Calculated properties

Task: estimate the DFT-HSE06 result for VNi5 (C2/m, No. 12) (ε_[001] = +1%, uniaxial).
Answer: average volume per atom 10.7 Å³/atom